Computed values

* Zn2Sn3Te5 (space group R3m): r²SCAN+rVV10 volume per atom 31.1 Å3/atom